Ni2Ir2Pt (space group C2/m) by r2SCAN meta-GGA -> bulk modulus 275 GPa
SrBr₂O₆ (space group P2₁, monoclinic) by r2SCAN meta-GGA -> density 3.76 g/cm³, energy above competing phases 123 meV/atom, cohesive energy 3.09 eV/atom
MgCu₃O₄ (space group P4₂/m, tetragonal) by r2SCAN+U -> calculated least direct gap 1.45 eV
InSiAsS (space group R3m, rhombohedral) by r2SCAN+rVV10 -> energy of formation -0.34 eV/atom